Calculated properties

## In3BiSb4O12 (P1, no. 1)
DFT (PBEsol) results
remark: doubtful: the cell and its end members may not have kept one structure
ΔH_mix relative to BiSbO3 (Pna21) and InSbO3 (Pna21): 14.91 meV/atom